Calculated properties

When Al2PAs (P3m1) is calculated with PET-OMat-S (machine-learned potential), the volume is 22.2 A^3/atom.
We ran PBEsol on La2LuScO6 (P-6m2) and found that its C13 is 99.46 GPa, its C33 is 204.2 GPa, its C44 is 71.57 GPa, its νH is 0.314, its polycrystalline longitudinal elastic wave velocity vl is 5.909 km/s and its polycrystalline transverse sound velocity is 3.076 km/s.